Simulation summary

DFT-PBEsol predicts that Co4Pt5Cu in P4/mmm, #123 has a total magnetic moment per atom of 0.92 μB per atom.
r2SCAN+rVV10 predicts that Mn3TeO6 in R-3, #148 has a total magnetic moment per atom of 1.50 μB per atom.
DFT-r2SCAN predicts that CoPd3Ge2 in P3m1 has a total magnetic moment per atom of 0.21 μB per atom.
PBEsol+SOC predicts that UPt2Si2 in P4/nmm, #129 has a total magnetic moment per atom of 0.32 μB per atom.